Computed values

With r²SCAN, we obtain for PtEuSi (P2₁3, #198) an elastic tensor component C11 of 118 GPa, an elastic tensor component C12 of 80.2 GPa and an elastic tensor component C44 of 35.4 GPa.
With r²SCAN, we obtain for NbRuB (Pmma) a first-neighbor distance r(B–B) of 1.91 angstrom, a shortest Ru–B bond length of 2.22 angstrom and a shortest Nb–B bond length of 2.37 angstrom.
Calculations on GaIr₄La₂P₃ (P4̄m2, #115) with r²SCAN yield an E_f of -1.03 eV/atom.
Calculations on Pd₂SrSbAs (P4/nmm, #129) with r²SCAN yield a V/N of 21.8 Å3/atom.
With r²SCAN, we obtain for NdTbO2(CN2) (P3m1) a shortest C–N bond length of 1.23 angstrom, a shortest Tb–O bond length of 2.27 angstrom and a shortest Nd–O bond length of 2.31 angstrom.
With r²SCAN, we obtain for YLaCa₂ (P4mm, #99) a principal component of the electric field gradient at the lanthanum site of -2.58 ×10²¹ V/m², an asymmetry parameter of the electric field gradient at La of 0.00, a magnitude of CQ(La) of 12.8 MHz, a La NQR frequency ν_NQR (highest line) of 2.75 MHz, a principal component of the electric field gradient at the yttrium site of 2.26 ×10²¹ V/m² and an asymmetry parameter of the electric field gradient at Y of 0.00.
With r²SCAN, we obtain for HfTiNbRh (P4mm) an average atomic basin volume of hafnium from Bader analysis of 15.0 Å3, an average atomic basin volume of titanium from Bader analysis of 11.3 Å3, an average atomic basin volume of niobium from Bader analysis of 21.1 Å3 and an average atomic basin volume of rhodium from Bader analysis of 21.6 Å3.
Calculations on CoSbTe (P2/m) with r²SCAN yield a shear modulus μ of 65.5 GPa, an elastic modulus (E) of 160 GPa, a Poisson's coefficient ν of 0.22, a calculated density of 8.14 g/cm^3, a bulk modulus of elasticity of 95.7 GPa and a universal anisotropy of 0.46. In the lab, CoSbTe (marcasite type, Pnnm) shows a density of 8.11 g/cm³ (298 K, X-ray density).
With r²SCAN, we obtain for CsCl-type CdSm (Pm3̄m, #221) an average Sm Bader charge of 1.22 e and an average Cd Bader charge of -1.22 e.
Calculations on YbPtAs (P63/mmc) with r²SCAN yield a mean energy of the filled arsenic 4s states measured from the Fermi level of -11.75 eV, a 4p orbital population per As atom (occupied states) of 3.7 and a mean energy of the filled arsenic 4p states measured from the Fermi level of -3.70 eV.
Calculations on Au₂BaGe₂ (I4/mmm, #139) with r²SCAN yield a shortest Au–Ge bond length of 2.63 angstrom and a shortest Ba–Ge bond length of 3.55 angstrom.
Calculations on In₄Cd₃Cl₁₀ (I4/mmm, #139) with r²SCAN+rVV10 yield a V/N of 27.9 Å3/atom.